Calculated properties

Task: estimate the PBEsol ΔSCF on r2SCAN+rVV10 geometries result for an N atom (in a molecule with no bond to the surface; bonded to 2 H and N; accepting an H bond from O; one of 2 alike) of intact adsorbed N2H4 on (101) face of alpha-cristobalite SiO2 carrying 4.9 hydroxyls per square nanometre as single silanols (adsorption density 0.61 nm⁻²) (remark: not checked against measurements).
Answer: N 1s BE shift (reference: N attached to N and 2 H in N2H4 vapor) 0.75 eV